Pt2Cu7Al7 in #12 was studied in DFT-r2SCAN, where its net moment equals 0.0 μB/atom.

half-Heusler LuNiBi in #216 (temperature: 300) was studied in Boltzmann equation in PET-MAD (on a structure that the potential relaxed and DFT didn't), where its mean lattice thermal conductivity at 300 K by the Boltzmann equation in a learned potential equals 10.70 W/(m K), its lattice thermal conductivity in its best direction at 300 K by the Boltzmann equation in a learned potential equals 10.70 W/(m K), its lattice thermal conductivity in its worst direction at 300 K by the Boltzmann equation in a learned potential equals 10.7 W/(m K), its ratio of the best direction's lattice thermal conductivity to the worst's at 300 K by the Boltzmann equation in a learned potential equals 1.00, its mean lattice thermal conductivity with one isotope of each element at 300 K by the Boltzmann equation in a learned potential equals 10.70 W/(m K) and its mean width of the phonons, as a share of their frequency, at 300 K by the Boltzmann equation in a learned potential equals 1.1 %.

Within r2SCAN, of the electrons alone, at long wavelengths, Na2ZnSnS4 in #82 is found to have a birefringence of 0.005 and a refractive index of 2.100.

Within scattering in proportion to the density of states in r2SCAN with spin-orbit coupling, As2TeSe2 in #166 (temperature: 600, doping: 20) is found to have a Seebeck coefficient with 10²⁰ electrons per cm³ at 600 K, with scattering in proportion to the density of states of -29 μV/K and a Seebeck coefficient with 10²⁰ holes per cm³ at 600 K, with scattering in proportion to the density of states of 80 μV/K.

Within DFT-r2SCAN, K2Be(CN2)2 in #82 is found to have an energy of formation of -0.6 eV/atom.

Na2PtTe2 in Immm was studied in r2SCAN+rVV10, where its density equals 6.03 g/cm³, its energy above competing phases equals 1 meV/atom and its cohesive energy equals 3.49 eV/atom.

Within DFT-r2SCAN, Ba2AuH4 in #139 is found to have a volume of 19 Å³/atom.

YTiO3Cl in #12 was studied in DFT-r2SCAN, where its density equals 4.03 g/cm³, its energy above competing phases equals 52 meV/atom and its cohesive energy equals 6.46 eV/atom.